Calculated properties

[detailed balance with unit sticking on optB88-vdW//rev-vdW-DF2] adsorbed MoO2Br2 on Mo(110) (remark: the same calculation in rev-vdW-DF2 missed its lab check on binding energies): log10(kd/s⁻¹) for desorption at 200 °C = -38.3, log10(kd/s⁻¹) for desorption at 300 °C = -28.5, log10(kd/s⁻¹) for desorption at 400 °C = -21.6
[detailed balance with unit sticking on rev-vdW-DF2] MeCpH adsorbed on Al/Sc-terminated Al3Sc(111), MeCpH: 1-methylcyclopentadiene (remark: this method missed its lab check on binding energies): log10(kd/s⁻¹) for desorption at 200 °C = 5.2, log10(kd/s⁻¹) for desorption at 300 °C = 7.4, log10(kd/s⁻¹) for desorption at 400 °C = 8.9
[detailed balance with unit sticking on r2SCAN+rVV10//rev-vdW-DF2] cyclic adsorbate CH(SiH3)CHCHCHCH on the Si termination of hexagonal MoSi2(10-11) (remark: the same calculation in rev-vdW-DF2 missed its lab check on binding energies): log10(kd/s⁻¹) for desorption at 200 °C = 4.1, log10(kd/s⁻¹) for desorption at 300 °C = 6.5, log10(kd/s⁻¹) for desorption at 400 °C = 8.1
[detailed balance with unit sticking on rev-vdW-DF2] AlCl3* on Al-terminated Al3Ti(110) (remark: this method missed its lab check on binding energies): log10(kd/s⁻¹) for desorption at 200 °C = -4.8, log10(kd/s⁻¹) for desorption at 300 °C = -1.2, log10(kd/s⁻¹) for desorption at 400 °C = 1.4
[detailed balance with unit sticking on r2SCAN+rVV10//rev-vdW-DF2] CH3CHCO adsorbed on Co(0001) (remark: the same calculation in rev-vdW-DF2 missed its lab check on binding energies): log10(kd/s⁻¹) for desorption at 200 °C = 0.7, log10(kd/s⁻¹) for desorption at 300 °C = 3.7, log10(kd/s⁻¹) for desorption at 400 °C = 5.8
[detailed balance with unit sticking on optB88-vdW//rev-vdW-DF2] AlH(CH3)Cl adsorbed on Al-terminated Al3Ta(110) (remark: the same calculation in rev-vdW-DF2 missed its lab check on binding energies): log10(kd/s⁻¹) for desorption at 200 °C = -2.6, log10(kd/s⁻¹) for desorption at 300 °C = 0.9, log10(kd/s⁻¹) for desorption at 400 °C = 3.3
[detailed balance with unit sticking on RPBE//rev-vdW-DF2] SiF2* on Si-terminated TiSi2(021) (C49 phase, cell with a < c < b) (remark: the same calculation in rev-vdW-DF2 missed its lab check on binding energies): log10(kd/s⁻¹) for desorption at 200 °C = 1.7, log10(kd/s⁻¹) for desorption at 300 °C = 4.3, log10(kd/s⁻¹) for desorption at 400 °C = 6.1
[detailed balance with unit sticking on optB88-vdW//rev-vdW-DF2] TaCp(CO)4 adsorbed on Si-terminated TaSi2(10-12) (remark: the same calculation in rev-vdW-DF2 missed its lab check on binding energies; the surface itself rearranges): log10(kd/s⁻¹) for desorption at 200 °C = 7.3, log10(kd/s⁻¹) for desorption at 300 °C = 9.5, log10(kd/s⁻¹) for desorption at 400 °C = 11.0
[detailed balance with unit sticking on r2SCAN+rVV10//rev-vdW-DF2] MoI3* on Si-terminated Mo5Si3(110) (remark: the same calculation in rev-vdW-DF2 missed its lab check on binding energies): log10(kd/s⁻¹) for desorption at 200 °C = -40.7, log10(kd/s⁻¹) for desorption at 300 °C = -30.3, log10(kd/s⁻¹) for desorption at 400 °C = -23.0
[detailed balance with unit sticking on r2SCAN+rVV10//rev-vdW-DF2] Al(CH3CH(CH2)CH3)2(Me-amd)(ads) on NiAl(110) (Al/Ni termination), Me-amd: N,N'-dimethylacetamidinate (remark: the same calculation in rev-vdW-DF2 missed its lab check on binding energies): log10(kd/s⁻¹) for desorption at 200 °C = 4.0, log10(kd/s⁻¹) for desorption at 300 °C = 7.0, log10(kd/s⁻¹) for desorption at 400 °C = 9.0
[detailed balance with unit sticking on optB88-vdW//rev-vdW-DF2] Zn(C2H5)(hfac)(ads) on Ru(0001), hfac: hexafluoroacetylacetonate (remark: the same calculation in rev-vdW-DF2 missed its lab check on binding energies): log10(kd/s⁻¹) for desorption at 200 °C = -12.0, log10(kd/s⁻¹) for desorption at 300 °C = -6.5, log10(kd/s⁻¹) for desorption at 400 °C = -2.6
[detailed balance with unit sticking on rev-vdW-DF2] cyclo-CH2CH2CH2CH2CH2 adsorption structure on W(110) (remark: this method missed its lab check on binding energies): log10(kd/s⁻¹) for desorption at 200 °C = 9.9, log10(kd/s⁻¹) for desorption at 300 °C = 11.0, log10(kd/s⁻¹) for desorption at 400 °C = 11.7
[detailed balance with unit sticking on r2SCAN+rVV10//rev-vdW-DF2] SiH3OC(CH3)(CHC(CH3)(O))* on Rh(111) (remark: the same calculation in rev-vdW-DF2 missed its lab check on binding energies; a lower, chelated state may have been missed; some starts fell apart, so it may be short-lived; the slab's lower magnetic state isn't used): log10(kd/s⁻¹) for desorption at 200 °C = -6.0, log10(kd/s⁻¹) for desorption at 300 °C = -1.7, log10(kd/s⁻¹) for desorption at 400 °C = 1.3
[detailed balance with unit sticking on optB88-vdW//rev-vdW-DF2] cod adsorbed on Si-terminated PtSi(011) (axes b < a < c), cod: 1,5-cyclooctadiene (remark: the same calculation in rev-vdW-DF2 missed its lab check on binding energies): log10(kd/s⁻¹) for desorption at 200 °C = -2.1, log10(kd/s⁻¹) for desorption at 300 °C = 1.5, log10(kd/s⁻¹) for desorption at 400 °C = 3.9
[detailed balance with unit sticking on r2SCAN+rVV10//rev-vdW-DF2] Ir(CH2CHCHCH2)Cp adsorbed on Ir(211) (remark: the same calculation in rev-vdW-DF2 missed its lab check on binding energies): log10(kd/s⁻¹) for desorption at 200 °C = -35.6, log10(kd/s⁻¹) for desorption at 300 °C = -26.1, log10(kd/s⁻¹) for desorption at 400 °C = -19.5
[detailed balance with unit sticking on r2SCAN+rVV10//rev-vdW-DF2] Sc(N(CH3)2)3 adsorbed on Sc/Si-terminated ScSi(010) (axes c < a < b) (remark: the same calculation in rev-vdW-DF2 missed its lab check on binding energies; the program warned about an electronic state): log10(kd/s⁻¹) for desorption at 200 °C = -23.2, log10(kd/s⁻¹) for desorption at 300 °C = -15.7, log10(kd/s⁻¹) for desorption at 400 °C = -10.5
[detailed balance with unit sticking on optB88-vdW//rev-vdW-DF2] Al(CH3)2Cl on Al-terminated γ-TiAl(110) (remark: the same calculation in rev-vdW-DF2 missed its lab check on binding energies): log10(kd/s⁻¹) for desorption at 200 °C = 4.9, log10(kd/s⁻¹) for desorption at 300 °C = 7.1, log10(kd/s⁻¹) for desorption at 400 °C = 8.7
[detailed balance with unit sticking on optB88-vdW//rev-vdW-DF2] CH3NCCH2* on Si-terminated NiSi2(111) (remark: the same calculation in rev-vdW-DF2 missed its lab check on binding energies): log10(kd/s⁻¹) for desorption at 200 °C = -2.8, log10(kd/s⁻¹) for desorption at 300 °C = 0.9, log10(kd/s⁻¹) for desorption at 400 °C = 3.6
[detailed balance with unit sticking on optB88-vdW//rev-vdW-DF2] Co/Si-terminated CoSi(100) with adsorbed SiCl3CH3 (remark: the same calculation in rev-vdW-DF2 missed its lab check on binding energies; an adsorbed state has a lower form, perhaps behind a barrier): log10(kd/s⁻¹) for desorption at 200 °C = 8.9, log10(kd/s⁻¹) for desorption at 300 °C = 10.2, log10(kd/s⁻¹) for desorption at 400 °C = 11.0
[detailed balance with unit sticking on rev-vdW-DF2] Al/Co-terminated CoAl(110) with adsorbed AlHCl2 (remark: this method missed its lab check on binding energies): log10(kd/s⁻¹) for desorption at 200 °C = -12.0, log10(kd/s⁻¹) for desorption at 300 °C = -7.1, log10(kd/s⁻¹) for desorption at 400 °C = -3.7
[detailed balance with unit sticking on optB88-vdW//rev-vdW-DF2] Ni(EtCp)2 adsorbed on Ni(111) (remark: the same calculation in rev-vdW-DF2 missed its lab check on binding energies): log10(kd/s⁻¹) for desorption at 200 °C = -2.2, log10(kd/s⁻¹) for desorption at 300 °C = 1.5, log10(kd/s⁻¹) for desorption at 400 °C = 4.1
[detailed balance with unit sticking on r2SCAN+rVV10//rev-vdW-DF2] RuCl3* on Al-terminated RuAl(100) (remark: the same calculation in rev-vdW-DF2 missed its lab check on binding energies; a bond is so stretched that an adsorbate may be little more than its pieces; some starts fell apart, so it may be short-lived): log10(kd/s⁻¹) for desorption at 200 °C = -40.4, log10(kd/s⁻¹) for desorption at 300 °C = -30.3, log10(kd/s⁻¹) for desorption at 400 °C = -23.1
[detailed balance with unit sticking on rev-vdW-DF2] SiH3Br* on Si-terminated NbSi2(10-12) (remark: this method missed its lab check on binding energies): log10(kd/s⁻¹) for desorption at 200 °C = 6.2, log10(kd/s⁻¹) for desorption at 300 °C = 8.0, log10(kd/s⁻¹) for desorption at 400 °C = 9.2
[detailed balance with unit sticking on optB88-vdW//rev-vdW-DF2] HCl* on NiSi(010) (Ni/Si termination, cell with b < a < c) (remark: the same calculation in rev-vdW-DF2 missed its lab check on binding energies): log10(kd/s⁻¹) for desorption at 200 °C = 11.5, log10(kd/s⁻¹) for desorption at 300 °C = 11.8, log10(kd/s⁻¹) for desorption at 400 °C = 12.1